Simulation summary

At the DD-PBE0 on HSE06 geometries level, the S-Ta pair (S_O–Ta_Hf) in monoclinic hafnium(IV) oxide [P2₁/c, #14] (charge -1, spin 1, on the O site with 3 Hf at a mean 2.08 Å, about C1 symmetry, nucleus: S with 1 Ta at 2.33 Å, 3 Hf at 2.37 to 3.07 Å and 1 O at 2.68 Å, part of the defect, 2.33 Å from the atom with the most spin) shows an e²Qq/h of ³³S of -6.90 MHz and an atomic spin population (Voronoi partitioning) of 0.059 electrons.

According to HSE06, the Na-S pair (Na_Zn–S_O) in zinc monoxide (charge 0, spin 1/2, about C3v symmetry, nucleus: S with 3 Zn at 2.28 Å and 1 Na at 2.60 Å, part of the defect and with the most spin) (remark: this charge is never the stable one) has an e²Qq/h of ³³S of -35.1 MHz, an EFG asymmetry (V_xx − V_yy)/V_zz of 0.00, an atomic spin population (Voronoi partitioning) of 0.648 electrons, a local s-channel spin population (PAW-sphere projection) of 0.012 electrons and an atomic p spin population ρ_p (PAW sphere) of 0.413 electrons.

At the PBEsol on HSE06 geometries level, S on C's site next to interstitial C in 4H-SiC [P63mc] (4H polytype, charge +1, spin 1/2, on the hexagonal site of C, about C1 symmetry, nucleus: S with 4 Si at 2.14 to 2.20 Å, part of the defect, 2.68 Å from the atom with the most spin) shows an e²Qq/h of ³³S of 4.62 MHz and an atomic spin population (Voronoi partitioning) of 0.024 electrons.

At the r2SCAN on HSE06 geometries level, the S-S pair (S_O–S_O) in β-gallium sesquioxide (charge +1, spin 1/2, on the O site with 3 Ga at a mean 1.91 Å and the O site with 3 Ga at a mean 1.91 Å, about Ci symmetry, nucleus: S with 3 Ga at 2.22 to 2.36 Å and 1 S at 2.44 Å, part of the defect and with the most spin, mean of 2 alike) (remark: this charge is never the stable one) shows an e²Qq/h of ³³S of -19.1 MHz and an atomic spin population (Voronoi partitioning) of 0.363 electrons.

At the PBEsol on HSE06 geometries level, Au on Si's site next to S on Si's site in diamond cubic Si [Fd-3m] (charge 0, spin 1/2, about Cs symmetry, nucleus: S with 3 Si at 2.31 Å and 1 Au at 2.77 Å, part of the defect, 2.77 Å from the atom with the most spin) shows an e²Qq/h of ³³S of 19.6 MHz and an atomic spin population (Voronoi partitioning) of 0.013 electrons.

At the DD-PBE0 on HSE06 geometries level, the S-F pair (S_O–Fᵢ) in alpha-quartz silicon(IV) oxide (charge 0, spin 1/2, about C1 symmetry, nucleus: S with 1 Si at 2.09 Å, part of the defect and with the most spin) shows an e²Qq/h of ³³S of -40.4 MHz and an atomic spin population (Voronoi partitioning) of 0.849 electrons.

At the HSE06 level, the Ga-S pair (Ga_Al–S_N) in aluminium nitride (charge 0, spin 1/2, about Cs symmetry, nucleus: S with 3 Al at 2.21 to 2.25 Å and 1 Ga at 2.36 Å, part of the defect, 2.36 Å from the atom with the most spin) shows an e²Qq/h of ³³S of -0.29 MHz, an atomic spin population (Voronoi partitioning) of -0.002 electrons and an atomic p spin population ρ_p (PAW sphere) of -0.001 electrons.

At the HSE06 level, the S-vacancy pair (S_P–V_Ga) in gallium monophosphide (charge -1, spin 1/2, about Cs symmetry, nucleus: S with 3 Ga at 2.34 to 2.35 Å, part of the defect, 3.77 Å from the atom with the most spin) shows an e²Qq/h of ³³S of 18.5 MHz, an EFG asymmetry (V_xx − V_yy)/V_zz of 0.05, an atomic spin population (Voronoi partitioning) of 0.004 electrons and an atomic p spin population ρ_p (PAW sphere) of 0.002 electrons.